Simulation summary

Q: What does r²SCAN give for YCe₅N₆ in C2/m?
A: The nearest neighbours (Y–N) is 2.49 Å and the nearest neighbours (Ce–N) is 2.51 Å.

Task: estimate the r²SCAN result for Pt₆IrFe in I4/mmm.
Answer: nearest neighbours (Fe–Pt) 2.70 Å, nearest neighbours (Ir–Pt) 2.70 Å and nearest neighbours (Pt–Pt) 2.74 Å

Q: What does r²SCAN give for Tm3Ni6Ga2 in Im-3m?
A: The nearest neighbours (Ni–Ga) is 2.43 Å and the nearest neighbours (Tm–Ni) is 2.71 Å.

Q: What does r²SCAN+rVV10 give for stage-2 lithiated graphite (LiC₁₂)?
A: The nearest neighbours (C–C) is 1.43 Å and the nearest neighbours (Li–C) is 2.34 Å.

Q: What does r²SCAN+rVV10 give for C₂H₄Li₂N₂O₆S in P2₁/c?
A: The nearest neighbours (O–H) is 0.97 Å, the nearest neighbours (C–O) is 1.23 Å, the nearest neighbours (C–N) is 1.33 Å, the nearest neighbours (O–S) is 1.45 Å and the nearest neighbours (Li–O) is 1.95 Å.

Task: estimate the r²SCAN result for ThMn12-type Fe₁₂Zr.
Answer: nearest neighbours (Fe–Fe) 2.38 Å and nearest neighbours (Zr–Fe) 2.98 Å

Task: estimate the r²SCAN result for In₅La₄Sr in P4/mmm.
Answer: nearest neighbours (La–In) 3.40 Å and nearest neighbours (Sr–In) 3.51 Å

Q: What does r²SCAN+U+rVV10 give for PbMnI4 in C2/m?
A: The nearest neighbours (Mn–I) is 2.92 Å and the nearest neighbours (Pb–I) is 3.20 Å.

Q: What does r²SCAN give for RhCoTi₆ in I4/mmm?
A: The nearest neighbours (Ti–Co) is 2.64 Å, the nearest neighbours (Ti–Rh) is 2.64 Å and the nearest neighbours (Ti–Ti) is 2.82 Å.

Q: What does r²SCAN+rVV10 give for Bi₄La₈SbTe₃ in R3̄m?
A: The nearest neighbours (La–Sb) is 3.25 Å, the nearest neighbours (La–Bi) is 3.26 Å and the nearest neighbours (La–Te) is 3.29 Å.

Q: What does r²SCAN+U give for ZnCr₂Se₄O₁₂ in Pc?
A: The nearest neighbours (Se–O) is 1.66 Å, the nearest neighbours (Cr–O) is 1.95 Å and the nearest neighbours (Zn–O) is 1.98 Å.

Task: estimate the r²SCAN+U result for NbMnLaBaO₆ in P1.
Answer: nearest neighbours (Nb–O) 1.96 Å, nearest neighbours (Mn–O) 2.15 Å, nearest neighbours (La–O) 2.43 Å and nearest neighbours (Ba–O) 2.61 Å

Q: What does r²SCAN give for AlZnCu₅ in Cmcm?
A: The nearest neighbours (Cu–Zn) is 2.37 Å and the nearest neighbours (Cu–Al) is 2.44 Å.

Q: What does r²SCAN+rVV10 give for Cu₂SeBr₃ in C2/m?
A: The nearest neighbours (Se–Se) is 2.31 Å and the nearest neighbours (Cu–Br) is 2.34 Å.

Task: estimate the r²SCAN result for Ca₆SrBa in P6̄m2.
Answer: nearest neighbours (Ca–Ca) 3.98 Å, nearest neighbours (Ba–Ca) 4.06 Å and nearest neighbours (Sr–Ca) 4.06 Å

Q: What does r²SCAN give for In₂Zr₅Sc in Pbam?
A: The nearest neighbours (Sc–In) is 3.12 Å and the nearest neighbours (Zr–Zr) is 3.14 Å.

Q: What does r²SCAN give for Eu₂SiS₄ in P2₁?
A: The nearest neighbours (Si–S) is 2.12 Å and the nearest neighbours (Eu–S) is 2.92 Å.

Task: estimate the r²SCAN+rVV10 result for C₁₄H₁₀O₄Sn in P1̄.
Answer: nearest neighbours (H–C) 1.08 Å, nearest neighbours (C–O) 1.28 Å and nearest neighbours (Sn–O) 2.16 Å

Task: estimate the r²SCAN result for CrBaSeO₆ in C2.
Answer: nearest neighbours (Se–O) 1.79 Å, nearest neighbours (Cr–O) 1.83 Å and nearest neighbours (Ba–O) 2.66 Å

Task: estimate the r²SCAN result for Y5Mg13Zn5 in Cmcm.
Answer: nearest neighbours (Mg–Zn) 2.74 Å and nearest neighbours (Y–Zn) 2.97 Å

Task: estimate the r²SCAN result for W₂Sc₄Ge₃C₃ in C2/c.
Answer: nearest neighbours (W–C) 2.07 Å, nearest neighbours (Sc–C) 2.27 Å and nearest neighbours (Ge–Ge) 2.67 Å

Q: What does r²SCAN+U give for K4CePu3O12 in C2/m?
A: The nearest neighbours (Pu–O) is 1.97 Å, the nearest neighbours (Ce–O) is 2.19 Å and the nearest neighbours (K–O) is 2.98 Å.

Task: estimate the r²SCAN+rVV10 result for C20H11Cl2F3N4 in P-1.
Answer: nearest neighbours (C–H) 1.08 Å, nearest neighbours (C–N) 1.16 Å, nearest neighbours (C–F) 1.34 Å, nearest neighbours (N–N) 1.34 Å, nearest neighbours (C–C) 1.35 Å and nearest neighbours (C–Cl) 1.72 Å

Q: What does r²SCAN give for Hf3ZrMn8 in R3m?
A: The nearest neighbours (Mn–Mn) is 2.56 Å, the nearest neighbours (Hf–Mn) is 3.00 Å and the nearest neighbours (Zr–Mn) is 3.01 Å.

Task: estimate the r²SCAN+rVV10 result for Na3TlNp2Te6 in C2/m.
Answer: nearest neighbours (Np–Te) 3.08 Å, nearest neighbours (Na–Te) 3.11 Å and nearest neighbours (Tl–Te) 3.30 Å

Q: What does r²SCAN give for Ca2MgIr2Sn3 in Cm?
A: The nearest neighbours (Ir–Sn) is 2.70 Å, the nearest neighbours (Mg–Ir) is 2.74 Å and the nearest neighbours (Ca–Ir) is 2.96 Å.

Q: What does r²SCAN give for Sn₂Ir₂La₇ in Imm2?
A: The nearest neighbours (La–Ir) is 2.68 Å and the nearest neighbours (La–Sn) is 3.23 Å.

Task: estimate the r²SCAN result for Al₂ZrSi in Cmcm.
Answer: nearest neighbours (Al–Si) 2.57 Å and nearest neighbours (Zr–Si) 2.73 Å

Q: What does r²SCAN+U+rVV10 give for WLiBr₆ in C2/m?
A: The nearest neighbours (W–Br) is 2.45 Å and the nearest neighbours (Li–Br) is 2.60 Å.

Task: estimate the r²SCAN+rVV10 result for NiBaSb₂ in Fmm2.
Answer: nearest neighbours (Ni–Sb) 2.52 Å, nearest neighbours (Sb–Sb) 2.88 Å and nearest neighbours (Ba–Sb) 3.55 Å

Task: estimate the r²SCAN+rVV10 result for BiBa₂ in Pnma.
Answer: nearest neighbours (Ba–Bi) 3.61 Å

Q: What does r²SCAN+rVV10 give for C₈H₇NO₃ in Pc?
A: The nearest neighbours (H–O) is 1.01 Å, the nearest neighbours (H–N) is 1.02 Å, the nearest neighbours (C–H) is 1.08 Å, the nearest neighbours (C–O) is 1.23 Å, the nearest neighbours (C–N) is 1.34 Å and the nearest neighbours (C–C) is 1.38 Å.